{"formula": "gas-phase dissociative ionization e⁻ + BMe2(CH2tBu) → BMe2⁺ + CH2tBu + 2 e⁻", "xc": "ωB97M-V//ωB97X-D3(BJ)", "remark": "not checked against measurements", "thermodynamic threshold energy at 0 K [eV]": 10.19}
{"formula": "electron-impact fragmentation of NClBr2 gas into the cation NClBr⁺ and the atomic anion Br⁻", "xc": "r2SCAN-D4//ωB97X-D3(BJ)", "remark": "not checked against measurements", "thermodynamic threshold energy at 0 K [eV]": 7.44}
{"formula": "gas-phase ion-pair formation e⁻ + TiCp2Cl2 → TiCpCl2⁺ + Cp⁻ + e⁻", "xc": "PBE0-D3(BJ)//ωB97X-D3(BJ)", "remark": "not checked against measurements", "thermodynamic threshold energy at 0 K [eV]": 8.24}
{"formula": "gas-phase dissociative electron attachment e⁻ + MoCp(NH2)2 → Mo(NH2)2 + Cp⁻", "xc": "ωB97M-V//ωB97X-D3(BJ)", "remark": "not checked against measurements; a ground state's spin is unsure", "thermodynamic threshold energy at 0 K [eV]": 1.67}